When the (001) face of AgFeO₂ (silver ferrite) (C2/c, #15) (9.9-Å-thick slab) is calculated with CHGNet 0.3.0 (machine-learned potential), the surface energy is 0.37 J/m2.

We ran DFT (r2SCAN) on Co5Cu (Pmn21) and found that its density of states within about 0.4 eV of the Fermi level is 0.741 states/eV per atom, its spin polarisation near the Fermi level is -63.73 % and its largest spin moment on one atom is 1.908 μB.

When a (101̄1) thin film of AlP₃ (≈10 Å thick, Al → In substitution at the outermost Al sites) is calculated with HISS (remark: doubtful: this k-mesh is coarse for a metal), the electron affinity is 3.54 eV.

When Ba₂ThCu₂Se₅ (C2/m, #12) is calculated with SevenNet-0 (machine-learned potential) (remark: without LO-TO splitting), the highest zone-center phonon is 168 cm-1.